Calculated properties

Ti3Rh2CoAl3 (P-62m, No. 189); HSE; formation energy per atom: -0.79 eV atom⁻¹